TaMoTe₃I in Pmna | r²SCAN+rVV10 | bulk modulus 37 GPa
Pd3S2 in R32, (10-14) surface | RPBE | work function 5.15 eV
Sc₄HfSiO₄(AsO₄)₄ in Imma, (1 1 0) face | r2SCAN | surface energy 1.06 J/m2
GaZr4C2S4 in P2/m | r2SCAN | formation energy -1.33 eV/atom
Ru₃PdAl₄ in Pmmm | r2SCAN | magnetic moment 0.00 μB/atom
ZrIr2SnSb2 in P-4m2 | r²SCAN+rVV10 | magnetic moment 0.00 μB/atom
Zn₃Ge₇P₆ in I4̄3m | HSE06 | calculated least direct gap 1.32 eV
Ti₃Au₃C₂ in P6₃/mmc | r2SCAN | bulk modulus 170 GPa
Sc₄NbC₄ in C2/m | r2SCAN | calculated band gap 0.00 eV
HoRh2P2 in I4/mmm | r2SCAN | formation energy -1.20 eV/atom
LiNiVO₄ (lithium nickel vanadate) in Imma | r²SCAN, with faces that a learned potential relaxed and DFT didn't | formation energy of a 5 nm particle, from slabs that a learned potential relaxed and DFT didn't -2.112 eV per atom
Sc₂WO₆ in P2/c | DD-r²SCANH with spin-orbit coupling | calculated band gap 5.20 eV
L12 ScPt3 in Pm-3m | MS2 | magnetic moment 0.00 μB/atom
Ba₁₀La₂Cu₃O₆N₆ in Immm | r2SCAN (remark: the magnetic order is undecided) | largest atomic moment 0.14 μB | magnetisation 0.02 T | size of the spin polarisation at Fermi level 86 %
Sr₂CrRuO₈ in I4̄m2 | r2SCAN | formation energy -2.16 eV/atom
CoNi2Cu4 in R-3m | r2SCAN | density 9.25 g/cm³ | energy above competing phases 26 meV/atom | cohesive energy 4.21 eV/atom | states at Fermi level 0.62 per eV per atom
CaMg₃Te₄ in R3̄m | r2SCAN | volume 27.8 Å³/atom
NaTlAg3Bi3Cr16O56 in I4 | r2SCAN | density 4.15 g/cm³ | cohesive energy 4.53 eV/atom
CsMn₆Ge₂ in P4/mmm | r2SCAN | formation energy -0.06 eV/atom
Zr₅Ge₂ in C2/c, (1 1 1) face | r2SCAN | work function 3.06 eV
TaVO₄ in I4̄m2 | HSE06 | calculated band gap 1.76 eV
Cs₂InAlF₆ in Fm3̄m | HSE06 | magnetic moment 0.00 μB/atom
FeRuIrGe in P2₁/m | r2SCAN | largest atomic moment 3.30 μB | magnetisation 0.00 T | size of the spin polarisation at Fermi level 0.00 % | lead of parallel spins over the best other order -64 meV per magnetic atom
BaSr₂PdBO₂N in P4/nmm | r²SCAN+rVV10 | volume 16.9 Å³/atom